Simulation summary

harmonic transition-state theory on r2SCAN+rVV10//rev-vdW-DF2 run on reaction H2* + O* → OH* + H* on Mo(110) precovered with 10.7 O per nm², 1.12 nm² cell (remark: the same calculation in rev-vdW-DF2 missed its lab check on clean surfaces' barriers; the layer rearranges into a lower form than its reference; the layer has a lower arrangement that the search missed; the layer rearranges into a higher form than its reference, and a lower one may exist) finished: common logarithm of the rate constant of the back reaction in s⁻¹ per site, at 300 °C and unit coverages = -0.5
harmonic transition-state theory on optB88-vdW//rev-vdW-DF2 run on surface reaction Al(N(CH3)3)(ads) → Al(ads) + N(CH3)3(ads) on RuAl(100) with Al termination (remark: the same calculation in rev-vdW-DF2 missed its lab check on barriers; a lower minimum than the products' lies just after the saddle; only an estimate, as no saddle converged) finished: common logarithm of the rate constant of the back reaction in s⁻¹ per site, at 300 °C and unit coverages = 8.0
harmonic transition-state theory on rev-vdW-DF2 run on reaction SiC* → C* + Si* on Si-terminated CoSi2(111) (remark: this method missed its lab check on barriers; the surface itself rearranges) finished: common logarithm of the rate constant of the back reaction in s⁻¹ per site, at 300 °C and unit coverages = 7.7
harmonic transition-state theory on optB88-vdW//rev-vdW-DF2 run on the reaction P2* → 2 P* on Ir(211) (remark: the same calculation in rev-vdW-DF2 missed its lab check on barriers) finished: common logarithm of the rate constant of the back reaction in s⁻¹ per site, at 300 °C and unit coverages = 0.1
harmonic transition-state theory on rev-vdW-DF2 run on reaction Al(CH3CH(CH2)CH3)(acac)* → Al(CH3CH(CH2)CH3)* + acac* on Al-terminated θ-CuAl2(001), acac: acetylacetonate (remark: this method missed its lab check on barriers; the surface itself rearranges; DFT didn't follow the whole path) finished: common logarithm of the rate constant of the back reaction in s⁻¹ per site, at 300 °C and unit coverages = 9.4
harmonic transition-state theory on rev-vdW-DF2 run on dissociation of adsorbed SiHF into adsorbed SiH and F on Ru(0001) (remark: this method missed its lab check on barriers; the barrier may be far too high, as the path may not begin at the reactant's lowest pose) finished: common logarithm of the rate constant of the back reaction in s⁻¹ per site, at 300 °C and unit coverages = 9.5
harmonic transition-state theory on r2SCAN+rVV10//rev-vdW-DF2 run on reaction Al(CH3CH(CH2)CH3)2(CH3)* → Al(CH3CH(CH2)CH3)2* + CH3* on Al-terminated Al3Ta(110) (remark: the same calculation in rev-vdW-DF2 missed its lab check on barriers) finished: common logarithm of the rate constant of the back reaction in s⁻¹ per site, at 300 °C and unit coverages = 9.8, log₁₀ of the surface reaction probability per collision from the gas phase at 300 °C = 0.0
harmonic transition-state theory on rev-vdW-DF2 run on SiHF3* → SiHF2* + F* on Ru/Si-terminated RuSi(110) with the CsCl structure (remark: this method missed its lab check on barriers; the barrier may be too low, as DFT didn't follow the whole path; it probably has a faster way to split; DFT didn't follow the whole path) finished: common logarithm of the rate constant of the back reaction in s⁻¹ per site, at 300 °C and unit coverages = -0.3, log₁₀ of the surface reaction probability per collision from the gas phase at 300 °C = -10.4